optB88-vdW on rev-vdW-DF2 geometries run on unmodified nickel (111), ordered monolayer of the alcohol C8H18O (R-OH → RO* + ½ H2, R = octyl), 4.81 molecules per nm², 1 per cell (remark: not checked against measurements; uncertain by about 0.2 μB) finished: change in the ferromagnetic slab's spin moment on coating = 0.2 μB per molecule
optB88-vdW//rev-vdW-DF2 run on reaction Si3H8* → SiH3SiH2* + SiH3* on Si-terminated MnP-type RhSi(011) (axes b < a < c) precovered with 10.1 F per nm², 1.58 nm² cell (remark: the same calculation in rev-vdW-DF2 missed its lab check on clean surfaces' barriers; the layer has a lower arrangement that the search missed; the surface itself rearranges; counts from the reactant's rearranged layer; the top may be too high, as its layer is in a higher form than the reactant's; may include a further rebuilding of the surface; only an estimate, as no saddle converged) finished: energy of the transition state relative to the gas-phase reactant = 0.46 eV
TASK on r2SCAN+rVV10 geometries run on 2H polytype of MoTe₂ (P63/mmc) with iodine replacing 6.25% of the tellurium (1.6×10²¹ dopant atoms per cm³), bulk layered crystal, periodic array of neutral dopants, at the undoped r2SCAN+rVV10 lattice, site symmetry 3m, no spin-orbit coupling (remark: not checked against measurements; another form is close in energy, and other methods may prefer it; its carriers are neither clearly free nor bound; the conduction band edge is ill-defined) finished: shift on doping of the lowest level into which the conduction band edge splits = -0.620 eV, spectral weight of the lowest level into which the conduction band edge splits = 30 %, shift on doping of the second-lowest level into which the conduction band edge splits = 0.090 eV, spectral weight of the second-lowest level into which the conduction band edge splits = 47 %, shift on doping of the third-lowest level into which the conduction band edge splits = 0.452 eV, spectral weight of the third-lowest level into which the conduction band edge splits = 8 %
RPBE on r2SCAN geometries run on HfN (space group Fm-3m), vacancy-assisted Rh migration, on N's site, paired with a vacancy of N (remark: the same calculation in r2SCAN missed its lab check) finished: activation energy of diffusion at a fixed vacancy concentration = 2.96 eV
rev-vdW-DF2 run on Al(111) (clean), band of the C-C stretch of CH bonded to two C (mixed with the bend of CH bonded to two C; the highest in wavenumber of 4 such; one mode per cell) at the reacting site after the step RuCp2 → Ru(C5H5)* + C5H5*, 1.1 nm² cell (remark: not checked against measurements; the product may have lower forms) finished: infrared intensity (per cell, field normal to the surface) = 0.1 km/mol
ωB97M-V//ωB97X-D3(BJ) run on protolytic elimination of HBr from TiBr₄ + CH₃CH₂OH to form Ti(CH₃CH₂O)Br₃ in the gas phase (remark: this method missed its lab check on activation energies) finished: activation enthalpy at 298 K (from separated reactants, singlet path) = 14.6 kJ/mol
HSE06 run on wurtzite BeO, complex formed by a Li-on-Be substitution and a Li-on-Be substitution, in its lowest form at each charge (remark: not checked against measurements) finished: change in formation energy at a hydrostatic volume change of -1.5% (charge -1, Fermi level at the valence band top) = 214 meV, change in formation energy at a hydrostatic volume change of +1.5% (charge -1, Fermi level at the valence band top) = -215 meV, change in formation energy at -2% biaxial strain in the (001) plane (charge -1, Fermi level at the valence band top) = 554 meV, change in formation energy at +2% biaxial strain in the (001) plane (charge -1, Fermi level at the valence band top) = -712 meV, change in formation energy at -1% strain under uniaxial stress along [100] in the most favourable orientation (charge -1, Fermi level at the valence band top) = 109 meV, change in formation energy at +1% strain under uniaxial stress along [100] in the most favourable orientation (charge -1, Fermi level at the valence band top) = -139 meV
HSE06 run on W_Si near the Si₄O₅N₂/Si(001) interface, 1.4 Å into the amorphous Si4O5N2 from interface 2, at a site bonded to 1 N + 3 O (remark: one site in one model; this method missed its lab check) finished: isotropic W-183 hyperfine coupling of the atom with the most spin (charge state +1) = 309.4 MHz
HSE06 run on wurtzite GaN (space group P63mc), Be on Ga's site next to Zn on Ga's site, charge -1, spin 1/2, about C1 symmetry, nucleus: Ga with 4 N at 1.94 to 1.95 Å, 1.95 Å from the atom with the most spin (remark: the isotropic part lacks core polarization) finished: isotropic ⁶⁹Ga hyperfine coupling a = -101 MHz, axial ⁶⁹Ga hyperfine coupling b (A∥ = a + 2b) = -1.04 MHz
r2SCAN+rVV10 run on romarchite (SnO), Mn interstitial finished: distance from the Mn atom to its nearest neighbour, O (charge +1) = 1.88 Å
HSE06 run on MgO, complex formed by a Sc-on-Mg substitution and a N-on-O substitution, in its lowest form at each charge (remark: not checked against measurements) finished: relaxation volume (charge +1, Fermi level at the valence band top) = 7.4 Å³, relaxation volume (charge +1, Fermi level at the conduction band bottom) = 17.7 Å³
r2SCAN-D4//ωB97X-D3(BJ) run on the gas-phase abstraction Rh(MeCp)(chd) + NH2 → Rh(cyclo[CH2CHCHCHCHCH])(MeCp) + NH3, chd: 1,3-cyclohexadiene (remark: the same calculation in ωB97M-V missed its lab check on transition metals' reaction enthalpies) finished: reaction enthalpy at 298 K = -95.7 kJ/mol